[r²SCAN+U] HgNi3O4 in #164: shear modulus of elasticity = 32 GPa, modulus of elasticity in tension = 91 GPa
[r2SCAN] Ni4SiB in P4/nbm: shear modulus of elasticity = 77.6 GPa, modulus of elasticity in tension = 210 GPa
[r2SCAN] CsK2As in #225: shear modulus of elasticity = 9 GPa, modulus of elasticity in tension = 24 GPa
[r2SCAN] MgVO2 in #166: shear modulus of elasticity = 121 GPa, modulus of elasticity in tension = 296 GPa